compound  space group  system  functional  remark  result
ScHfCo2  P4/mmm  -  PBEsol+DMFT  -  largest long-lived d-shell local moment in the paramagnetic state 0.383 μB; largest instantaneous d-shell moment m_inst 1.460 μB
InAl5As5Sb  Cm  neutral Sb-on-As antisite (site 5 of 5), 36-atom cell, from the pure elements  LDA  doubtful: it includes the strain energy of another functional's geometry  E_form 0.6 eV
MgPb4S4Se  Imm2  (100) surface, 8.1 Å film  PET-MAD-S 1.6 (machine-learned potential)  -  specific surface energy 0.4 J/m2
tetragonal Pt2NiAg  P4/mmm  (1 1 0) surface plane, film thickness 5.8 Å  PBEsol+DMFT  -  largest long-lived d-shell local moment in the paramagnetic state 0.653 μB; largest instantaneous d-shell moment m_inst 1.080 μB; QP mass enhancement 1.788
monoclinic Co4PdNi3  C2/m  -  PBEsol  -  heat of formation 0.0 eV/atom
rhombohedral CaZnAsCl  R-3m  -  LDA  -  theoretical bandgap energy 1.1 eV
tetragonal Fe5PtPd3Ni  P4mm  -  EAM (force field)  -  G_VRH 53.91 GPa; Young's modulus (Voigt–Reuss–Hill average) 146.5 GPa; c11 254.9 GPa; c12 109.7 GPa; c13 160.3 GPa; c33 191.7 GPa
Mg2Au2Ag3  C2/m  -  AM05  doubtful: it includes the strain energy of another functional's geometry  heat of formation -0.3 eV/atom
WMoTe4  Cmm2  sheet, 1 layer  rVV10  -  hole effective mass (harmonic mean over directions) 0.551 m_0
hexagonal Rb2K4SbBi  P-6m2  -  HSEsol  -  theoretical largest gap near E_F 0.523 eV; theoretical highest occupied to lowest unoccupied eigenvalue gap 0.523 eV
LaInO  P4/nmm  (100) surface, 10.1 Å film  BLYP  doubtful: it includes the strain energy of another functional's geometry  specific surface energy 0.5 J/m2
Sr3Ta4O12  Im-3  neutral Ta vacancy, 38-atom cell  HSE06  -  density of states N(E) averaged over approximately E_F ± 0.4 eV 0.138 states/eV per atom